Formula, Symmetry, System, Theory, Remark, ΔHf [eV per atom]
HfPdCdZn, Pmmm, -, rSCAN, doubtful: it includes the strain energy of another functional's geometry, -0.27
MgCdZn2O4, P4/mmm, 1/1 SL, GGA-PBE, doubtful: it includes the strain energy of another functional's geometry, -1.47